| Formula | Case | Functional | Remark | Length of the shortest tantalum–nitrogen bond [angstrom] | max. Ta-N bond distance [angstrom] | Ta–Cl(ads) bond length [angstrom] | Ta–Mo(ads) bond length [angstrom] |
|---|---|---|---|---|---|---|---|
| bare θ-TaN(0001), ending in Ta | surface Ta atom (bonded to 3 N, and to Cl and Mo of the adsorbate; level with the adsorbate-free surface's top heavy atom) beside reacted MoCl5 (split into Cl2Mo (on Ta) and 3 × Cl (on Ta)), θ = 1.12 nm⁻² | r2SCAN+rVV10 | the surface is metastable, as it has a lower form; other products may be lower | 2.22 | 2.25 | 2.58 | 2.62 |